compound; case; functional; remark; Bader effective charge of Cl [e]; approximate partial volume of Cl [Å^3]; greatest distance moved by a host atom (one of the tungsten atoms) [Å]
excess chlorine atom in a-W4N; in one cell, at the highest saddle of the easiest endless path, with nearby atoms W 2.25, W 2.28, W 2.40, W 2.47 Å away; DFT-r2SCAN; a learned potential made the glass; -0.85; 19.8; 0.81